Formula	Case	Theory	Remark	Result
bare Ni(111) surface	ordered monolayer of the phosphonic acid C10H6F17O3P (R-PO(OH)2 → RPO3H* + ½ H2, R = 1H,1H,2H,2H-perfluorodecyl), 2.75 molecules per nm², 1 per cell	BEEF-vdW on rev-vdW-DF2 geometries	this kind of calculation missed its lab check; such changes were mostly too negative	work function shift ΔΦ on coating 0.13 eV
bare W(110) surface	ordered monolayer of the carboxylic acid C13H23F3O2 (R-COOH → RCOO* + ½ H2, R = 12,12,12-trifluorododecyl), 3.54 molecules per nm², 1 per cell	BEEF-vdW on rev-vdW-DF2 geometries	this kind of calculation missed its lab check; such changes were mostly too negative; a carboxylate has bent over, and binds through its carbon too	work function shift ΔΦ on coating -0.12 eV
bare Ta(110)	ordered monolayer of the phosphonic acid C11H26NO3P (R-PO(OH)2 → RPO3H* + ½ H2, R = 11-aminoundecyl), 4.35 molecules per nm², 1 per cell	optB88-vdW on rev-vdW-DF2 geometries	this kind of calculation missed its lab check; such changes were mostly too negative; noisy by about 0.05 eV	work function shift ΔΦ on coating -1.98 eV
bare rutile SnO2(110)	ordered monolayer of the phosphonic acid C6H6F9O3P (R-PO(OH)2 → RPO3H* + H*, R = 1H,1H,2H,2H-perfluorohexyl, H* on a surface anion), 1.86 molecules per nm², 2 per cell	BEEF-vdW on rev-vdW-DF2 geometries	this kind of calculation missed its lab check; sensitive to the slab's thickness; such changes were mostly too negative; protons moved, so the layer isn't quite the equation's product	ΔWF upon coating (vacuum-level offset, band bending not included) 0.01 eV
bare TiN(100) surface	ordered monolayer of the phosphonic acid C18H39O3P (R-PO(OH)2 → RPO3H* + ½ H2, R = octadecyl), 3.2 molecules per nm², 2 per cell	rev-vdW-DF2	this kind of calculation missed its lab check; such changes were mostly too negative	work function shift ΔΦ on coating 0.32 eV
bare Al(111) surface	ordered monolayer of the phosphonic acid C11H25O4P (R-PO(OH)2 → RPO3H* + ½ H2, R = 11-hydroxyundecyl), 4.84 molecules per nm², 1 per cell	r2SCAN+rVV10 on rev-vdW-DF2 geometries	this kind of calculation missed its lab check; such changes were mostly too negative; a thicker slab binds a little more weakly	work function shift ΔΦ on coating -3.09 eV
bare Ag(111) surface	ordered monolayer of the carboxylic acid C8H8O2 (R-COOH → RCOO* + ½ H2, R = benzyl), 4.63 molecules per nm², 2 per cell	r2SCAN+rVV10 on rev-vdW-DF2 geometries	this kind of calculation missed its lab check; such changes were mostly too negative	work function shift ΔΦ on coating -0.12 eV
bare Ir(111) surface	ordered monolayer of the alkyne C12H5F17 (R-C≡CH → RCC* + ½ H2, R = 1H,1H,2H,2H-perfluorodecyl), 3.14 molecules per nm², 2 per cell	r2SCAN+rVV10 on rev-vdW-DF2 geometries	this kind of calculation missed its lab check; such changes were mostly too negative	work function shift ΔΦ on coating -0.47 eV
bare NiAl(110) surface	ordered monolayer of the sulfonic acid C6H6O3S (R-SO3H → RSO3* + ½ H2, R = phenyl), 4.33 molecules per nm², 2 per cell	rev-vdW-DF2	this kind of calculation missed its lab check; such changes were mostly too negative	work function shift ΔΦ on coating -2.69 eV
bare Rh(111) surface	ordered monolayer of the alcohol C4H10O (R-OH → RO* + ½ H2, R = butyl), 4.02 molecules per nm², 1 per cell	BEEF-vdW on rev-vdW-DF2 geometries	this kind of calculation missed its lab check; such changes were mostly too negative	work function shift ΔΦ on coating -1.86 eV
bare Pd(111) surface	ordered monolayer of the phosphonic acid C4H11O3P (R-PO(OH)2 → RPO3H* + ½ H2, R = butyl), 4.36 molecules per nm², 2 per cell	BEEF-vdW on rev-vdW-DF2 geometries	this kind of calculation missed its lab check; r2SCAN+rVV10's magnetism here may be an artefact; such changes were mostly too negative	work function shift ΔΦ on coating -0.99 eV
bare tetragonal SrTiO3(001), SrO-ended	ordered monolayer of the alcohol C8H18O (R-OH → RO* + H*, R = octyl, H* on a surface anion), 4.95 molecules per nm², 3 per cell	optB88-vdW on rev-vdW-DF2 geometries	this kind of calculation missed its lab check; such changes were mostly too negative	ΔWF upon coating (vacuum-level offset, band bending not included) 1.89 eV
bare CoSi2(111), ending in a Si-Co-Si trilayer	ordered monolayer of the thiol C18H38S (R-SH → RS* + ½ H2, R = octadecyl), 4.1 molecules per nm², 2 per cell	rev-vdW-DF2	this kind of calculation missed its lab check; such changes were mostly too negative	work function shift ΔΦ on coating -1.83 eV
Si(111), with one OH on each top Si atom	ordered monolayer of the silanetriol C10H7F17O3Si (O-H* + R-Si(OH)3 → O-Si(OH)2R* + H2O, R = 1H,1H,2H,2H-perfluorodecyl), 2.61 molecules per nm², 1 per cell	BEEF-vdW on rev-vdW-DF2 geometries	this kind of calculation missed its lab check; such changes were mostly too negative; the silanes aren't cross-linked	ΔWF upon coating (vacuum-level offset, band bending not included) 0.38 eV
bare Ti(0001)	ordered monolayer of the phosphonic acid C10H6F17O3P (R-PO(OH)2 → RPO3H* + ½ H2, R = 1H,1H,2H,2H-perfluorodecyl), 2.25 molecules per nm², 1 per cell	optB88-vdW on rev-vdW-DF2 geometries	this kind of calculation missed its lab check; r2SCAN+rVV10's magnetism here may be an artefact; such changes were mostly too negative; noisy by about 0.05 eV; without spin, though the layer may be magnetic	work function shift ΔΦ on coating -0.81 eV
bare Co(0001) surface	ordered monolayer of the carboxylic acid C11H5F17O2 (R-COOH → RCOO* + ½ H2, R = 1H,1H,2H,2H-perfluorodecyl), 2.72 molecules per nm², 1 per cell	r2SCAN+rVV10 on rev-vdW-DF2 geometries	this kind of calculation missed its lab check; such changes were mostly too negative	work function shift ΔΦ on coating 0.18 eV
clean rutile TiO2 (110) surface	ordered monolayer of the thiol C12H10S (R-SH → RS* + H*, R = biphenyl-4-yl, H* on a surface anion), 3.49 molecules per nm², 2 per cell	rev-vdW-DF2	this kind of calculation missed its lab check; sensitive to the slab's thickness; such changes were mostly too negative	ΔWF upon coating (vacuum-level offset, band bending not included) -0.83 eV